Within DFT-HSE06, an Ir-on-Ga substitution (IrGa) in zinc-blende gallium(III) antimonide is found to have a minimum Ir–Sb interatomic distance in charge state +1 of 2.54 Å, an Ir dopant offset from the lattice site at q = +1 of 0.01 Å, a minimum Ir–Sb interatomic distance in charge state 0 of 2.52 Å, an Ir dopant offset from the lattice site at q = 0 of 0.22 Å, a minimum Ir–Sb interatomic distance in charge state -1 of 2.52 Å and an Ir dopant offset from the lattice site at q = -1 of 0.19 Å.